Formula, Case, Method, Remark, Shortest O_ads–Ir_surf bond distance [angstrom]
"MoO2Cl2/IrO2(110), clean surface", "adsorbed without dissociation, 0.83/nm²", vdW-DF2, "the thin slab distorts; at best metastable, as a reacted form is lower in r2SCAN+rVV10", 2.07